Formula, Functional, Result
2-fold supercell of the cobalt Σ = 19 (331) grain boundary with nitrogen occupying interstice 1, "r2SCAN (our DFT code, mesh ang: 32)", segregation energy per defect -0.86 eV
Σ5(210) boundary in iridium modeled in a 2-fold cell with P occupying interstice 1 and B occupying interstice 2, "r2SCAN (VASP, on a learned potential's structure, cutoff ev: 450, mesh ang: 32)", segregation energy per defect -1.75 eV
Ru grain boundary on (112̄2) with interstitial hole 1 occupied by O, "r2SCAN (our DFT code, on a learned potential's structure, mesh ang: 32)", segregation energy per defect -0.23 eV; boundary energy 0.64 J/m²
Σ11(113) grain boundary in iridium with oxygen occupying interstitial position 1, "r2SCAN (our DFT code, on a learned potential's structure, mesh ang: 24, spin orbit: True)", segregation energy per defect -1.65 eV; boundary energy -1.59 J/m²
Cu Σ3(112) grain boundary with S substituted at the loose site, "HSE06 (our DFT code, on a learned potential's structure, mesh ang: 24)", segregation energy per defect -0.14 eV
a Σ3 twist (110) grain boundary in Cu with O for its roomy atom and S for its tight atom, PET-MAD (a learned potential), segregation energy per defect -0.48 eV; excess volume 1.34 Å
"C-decorated Mo Σ5(310) grain boundary (2-fold cell, one C atom in interstitial void 1 and one in void 2)", "r2SCAN (VASP, on a learned potential's structure, cutoff ev: 450, mesh ang: 32, semicore: True)", segregation energy per defect -2.01 eV; boundary energy -0.18 J/m²
(101̄5) Ru GB with S solute occupying the substitutional site with more free volume, "LDA (VASP, on a learned potential's structure, mesh ang: 32)", segregation energy per defect -1.27 eV; boundary energy 1.46 J/m²
2-fold supercell of the Σ5(310) grain boundary in molybdenum with oxygen replacing the host atom at the large-volume site, "r2SCAN (our DFT code, on a learned potential's structure, mesh ang: 32)", segregation energy per defect -1.07 eV
Co Σ3(111) grain boundary with C at interstitial site 1 (4-fold supercell), "LDA (VASP, mesh ang: 32)", segregation energy per defect 0.16 eV; boundary energy 0.0400 J/m²
Σ5(310) grain boundary of W doped interstitially with O at site 1, "r2SCAN (our DFT code, on a learned potential's structure, mesh ang: 24, spin orbit: True)", segregation energy per defect -3.44 eV
a Σ17(410) grain boundary in Cu with C for its tight atom, r²SCAN, segregation energy per defect -0.335 eV; boundary energy 0.776 J/m²; excess volume 0.468 Å; specific resistance 0.51 fΩ m²